Simulation summary

1. orthopyroxene manganese metagermanate: vdW-DF3-opt2 formation energy -1.66 eV/atom
2. brannerite-type MgV2O6 [C2/m]: r2SCAN formation energy -2.63 eV/atom [observed: formation enthalpy -2208.3 kJ/mol (298 K)]